orthorhombic Hf$_{4}$PdN$_{2}$ (Cmcm) by r2SCAN => interband ε2 (0.5 eV) 53, interband ε2 (0.75 eV) 38, interband ε2 (1 eV) 28, interband ε2 (1.25 eV) 24, interband ε2 (1.5 eV) 19, interband ε2 (2 eV) 14
tetragonal Y$_{2}$MgZrN (P4/mmm) by r2SCAN => interband ε2 (0.5 eV) 21, interband ε2 (0.75 eV) 23, interband ε2 (1 eV) 21, interband ε2 (1.25 eV) 13, interband ε2 (1.5 eV) 15, interband ε2 (2 eV) 14
trigonal Y$_{2}$Cu$_{6}$Zn (P-3m1) by r2SCAN => interband ε2 (0.5 eV) 88, interband ε2 (0.75 eV) 65, interband ε2 (1 eV) 47, interband ε2 (1.25 eV) 38, interband ε2 (1.5 eV) 24, interband ε2 (2 eV) 12
BaSrPt2 (P-6m2) by r2SCAN => interband ε2 (3 eV) 7.4, interband ε2 (5 eV) 7.8